Se vacancy with added F near the interface of amorphous HfO2 on monolayer WSe2, located in the single layer of WSe₂, 1.6 Å off interface #1 by HSE06+D3(BJ) (remark: one site in one model; shallow levels aren't counted; includes a wider rearrangement of the stack; its depth differs with its charge) => q_stable at EF = EV(monolayer WSe₂) 1 e, lowest-energy charge state when the Fermi level is at the conduction band edge of the WSe₂ monolayer -2 e